{"compound": "absorbed moisture (a single H2O, molecular or as two -OH groups) in amorphous indium-gallium-zinc oxide with a metal atom ratio of 1:3:2", "system": "mean over sites beside voids, Fermi level at the conduction band minimum, against water vapour", "method": "r2SCAN meta-GGA", "remark": "a learned potential made the glass; not checked against measurements, and a related check on crystals missed; without dispersion", "formation energy (charge 0, as two hydroxyls) [eV]": -1.14, "formation energy (charge 0, as a whole molecule) [eV]": -0.62}
{"compound": "gas-phase reaction TiCl → Ti + Cl", "method": "a collision-limit estimate on ωB97M(2)//PBE0-D3(BJ)", "remark": "not checked against measurements; a ground state's spin is unsure", "upper-limit estimate of log10(k∞ / s⁻¹) at T = 200 °C": -31.1, "upper-limit estimate of log10(k∞ / s⁻¹) at T = 300 °C": -23.1, "upper-limit estimate of log10(k∞ / s⁻¹) at T = 400 °C": -17.5}
{"compound": "Co(iPr-amd) adsorbed on Co(0001)", "system": "iPr-amd: N,N'-diisopropylacetamidinate", "method": "optB88-vdW//rev-vdW-DF2", "remark": "the same calculation in rev-vdW-DF2 missed its lab check", "E_f (vs. Co(s), CH4(g), NH3(g), H2(g)) [eV]": 6.04}
{"compound": "layer of PhEt(ads) on Ru(0001)", "system": "1.59 nm² cell, PhEt: ethylbenzene", "method": "optB88-vdW//rev-vdW-DF2", "remark": "not checked against measurements; a forced packing, past saturation", "mean adsorption energy (per adsorbate, negative for favorable adsorption) at a surface density of 3.1 nm⁻² [eV]": -0.94}
{"compound": "indium gallium oxide (amorphous, 1 In per 1 Ga)", "system": "Ga atom (bonded to 5 O; 3.61 Å from the defect) at an O vacancy holding two H (charge 0; as two H on metals; the missing O was bonded to 1 In and 2 Ga; nearest metals Ga at 1.8 Å, In at 2.1 Å, Ga at 2.9 Å, Ga at 3.0 Å and Ga at 3.3 Å)", "method": "r2SCAN meta-GGA", "remark": "not checked against measurements; a learned potential made the glass; includes a lasting rearrangement of the glass; with the core hole its sign may differ", "Ga 1s binding energy shift in the initial-state approximation, relative to the Ga mean in the pristine film [eV]": -0.38, "ΔEB(Ga 1s, initial state) with respect to the same site in the defect-free cell [eV]": -0.20}
{"compound": "gaseous IrCp(CNMe)⁺", "system": "doublet, cation of: (cyclopentadienyl)(methyl isocyanide)iridium", "method": "ωB97X-D3(BJ)", "Hirshfeld charge on Ir [e]": 0.30, "Hirshfeld partial charge on the cyclopentadienyl (Cp) ligand [e]": 0.39, "Hirshfeld charge on the methyl isocyanide ligand [e]": 0.31, "spin population (Hirshfeld) of the iridium atom": 0.64, "Hirshfeld ρ_spin(Cp)": 0.26, "Hirshfeld spin population on the methyl isocyanide ligand": 0.10}
{"compound": "electron-induced breakup of a free AsH2(SiH3) molecule into structurally rearranged AsH(SiH3)⁺, a neutral hydrogen atom and 2 outgoing electrons", "method": "CCSD(T)//ωB97X-D3(BJ)", "remark": "not checked against measurements", "thermodynamic threshold (T = 0 K) [eV]": 11.19}
{"compound": "hydroxylated MgO(111), with 13.1 bridging OH per nm²", "system": "etch step *Mg + *OH + HBr(g) → *Mg-Br + H2O(g) (HBr turning OH into H2O), 0.91 nm² cell", "method": "rev-vdW-DF2//r2SCAN+rVV10", "remark": "not checked against measurements", "energy of the separated products relative to the separated reactants [eV]": -0.37}
{"compound": "initially bare Si0.5Ge0.5(100), with buckled dimers (p(2×2)), after adsorbing 3.3 HF per nm²", "system": "removal of one surface atom as GeH(g), 1.23 nm² cell", "method": "r2SCAN+rVV10", "remark": "not checked against measurements; an upper bound; one random arrangement of the alloy", "removal energy at the easiest site found, with any ligands taken from the surface [eV]": 5.85}
{"compound": "bond-cleaving attack of water, assisted by ethylenediamine (en), on the Si–N bond of the Si3N4 cluster model Si(NH2)2F-NHSiH3 in the aqueous phase", "system": "3 further explicit waters, etchant at 1 mol/L, associative path", "method": "PBE0-D3(BJ)/SMD//B3LYP-D4", "remark": "this method missed its lab check; in ωB97M-V/SMD it lies below a neighboring minimum, so is no barrier from that side", "fourth transition-state free energy with respect to infinitely separated reactants (silicon–nitrogen bond cleavage, 25 °C) [kJ mol⁻¹]": 16.9}
{"compound": "amorphous Al2O3 surface with an OH density of 7.2 nm⁻²", "system": "reaction [C6H6N]* + WCl5 → Cl* + [C6H6N]WCl4 at a full inhibitor layer of aniline (bound by aniline + OH* → C6H6N* + H2O; 4.5 per nm²), 1.11 nm² cell, gas at 10 Pa", "method": "transition-state theory on optB88-vdW//r2SCAN+rVV10", "remark": "not checked against measurements; one patch of a glass that a learned potential made; the slab has a lower form; the top may be a constrained point on the way into the layer; with estimated vibrations", "Arrhenius activation energy for reaction from the adsorbed state (400 °C) [eV]": 2.59, "log10 of the rate constant from the adsorbed state in s⁻¹ at 400 °C": -7.6, "log10 of the reverse rate constant in s⁻¹ at 400 °C": -8.0, "log10 of the fraction of impinging molecules that react at 400 °C": -20.9}
{"compound": "amorphous InGaZnO4 cooled from the melt at 270 K/ps", "system": "Zn atom (bonded to 4 O; 2.72 Å from the defect) at interstitial H (charge -1; as a hydroxyl; nearest metals Zn at 2.6 Å, Zn at 2.7 Å, Zn at 2.8 Å, In at 2.9 Å and In at 3.3 Å)", "method": "r2SCAN meta-GGA", "remark": "such values missed their lab check; a learned potential made the glass; metals trap two of the electrons, and in HSE06 such forms are almost never as stable as charge +1; includes a lasting rearrangement of the glass", "⁶⁷Zn quadrupolar coupling constant C_Q [MHz]": -19.9, "EFG asymmetry parameter η": 0.77}